DFT results

gaseous Cr(CO)5(CNMe)⁺, doublet, cation of: pentacarbonyl(methyl isocyanide)chromium by ωB97X-D3(BJ) => highest integrated spin density on one carbonyl ligand (Hirshfeld partitioning) 0.05, Hirshfeld spin population on the methyl isocyanide ligand 0.04